Calculated properties

At the HSE06 on r2SCAN geometries level, thallium-doped Si₃Ge (P-4m2) with [Tl_Si] = 1.5×10²¹ cm⁻³ (4.17% of that sublattice) (chemically ordered alloy, neutral supercell dopants, site coordinated by 2 Si + 2 Ge, host r2SCAN lattice constants, mm2 site symmetry, SOC neglected) (remark: not checked against measurements; another form is close in energy, and other methods may prefer it) shows a shift on doping of the fourth-lowest level into which the valence band edge splits of 0.404 eV and a spectral weight of the fourth-lowest level into which the valence band edge splits of 39 %.

At the LAK on r2SCAN geometries level, Zn₂SnO₄ (P₄₁₂₂) with 6.25% of the Zn sites occupied by Ta (1.5×10²¹ cm⁻³) (neutral impurity under periodic boundary conditions, site surrounded by 6 O, site-symmetry group 1, cell held at the undoped r2SCAN lattice, without spin-orbit coupling) (remark: not checked against measurements; its carriers are neither clearly free nor bound) shows a shift on doping of the fourth-lowest level into which the valence band edge splits (majority spin) of -0.007 eV and a spectral weight of the fourth-lowest level into which the valence band edge splits (majority spin) of 36 %.